First-principles data

Q: What does r²SCAN give for a (100)-oriented Ag4PbMg13In2Te20 surface (No. 82)?
A: The work function φ is 5.44 eV.

Q: What does r²SCAN give for a (010)-oriented ZrPb surface (No. 63)?
A: The work function φ is 4.04 eV.

Q: What does r²SCAN give for a (001)-oriented Ti2NbRh2Au2 surface (No. 139)?
A: The work function φ is 4.30 eV.

Q: What does r²SCAN give for a (21-31)-oriented La2Pd6B surface (No. 166)?
A: The work function φ is 3.89 eV.

Task: estimate the r2SCAN+rVV10 result for a (110)-oriented Heusler Ru2HfSn surface.
Answer: work function φ 4.33 eV

Q: What does PBEsol give for a (001)-oriented MoZn surface (No. 67)?
A: The work function φ is 4.44 eV.

Q: What does r2SCAN+rVV10 give for the (001) surface of CsPt3In5Ga (Pmmn)?
A: The work function φ is 1.75 eV.

Task: estimate the r²SCAN result for a (001)-oriented TaNiBe surface (No. 129).
Answer: work function φ 3.97 eV

Q: What does r2SCAN+rVV10 give for a (0001)-oriented Hf4In2C3 surface (No. 164)?
A: The work function φ is 4.23 eV.

Q: What does r²SCAN give for a (21-31)-oriented LaNi2Rh3 surface (No. 191) (spin-restricted)?
A: The work function φ is 4.09 eV.

Q: What does r²SCAN give for a (14-50)-oriented Y6Pt7Ag surface (No. 148)?
A: The work function φ is 3.50 eV.

Task: estimate the r²SCAN result for a (201)-oriented TiNi4As2 surface (No. 136).
Answer: work function φ 4.69 eV

Task: estimate the r²SCAN result for the (010) surface of Hf3AlN (Cmcm).
Answer: work function φ 4.76 eV

Task: estimate the r²SCAN result for the (101) surface of TbIr2Si2 (P4/nmm).
Answer: work function φ 3.70 eV

Task: estimate the r²SCAN result for a (100)-oriented Nb2N3 surface (No. 62).
Answer: work function φ 5.06 eV

Task: estimate the PBEsol result for a (112)-oriented PdAl3 surface (No. 63).
Answer: work function φ 4.33 eV

Q: What does r²SCAN give for a (101)-oriented ThFe2B2 surface (No. 70) (spin-restricted)?
A: The work function φ is 3.78 eV.

Q: What does r²SCAN give for a (110)-oriented Be2WMoN4 surface (No. 31)?
A: The work function φ is 4.03 eV.

Q: What does r²SCAN give for the (110) surface of HfZnAlGe (Pmmm)?
A: The work function φ is 4.25 eV.

Task: estimate the r²SCAN result for the (210) surface of Ta6NiOs (Pm-3) (no spin).
Answer: work function φ 4.36 eV

Task: estimate the r²SCAN result for the (331) surface of Co2ZrAl (Fm-3m).
Answer: work function φ 3.77 eV

Q: What does r²SCAN give for the (104) surface of CaPt2Al2 (I4/mmm)?
A: The work function φ is 3.76 eV.

Q: What does r²SCAN give for a (110)-oriented Ni2CuZn2Si surface (No. 123) (spin-restricted)?
A: The work function φ is 4.75 eV.

Task: estimate the r²SCAN result for a (0001)-oriented Ti2W2Au2C3 surface (No. 164).
Answer: work function φ 4.88 eV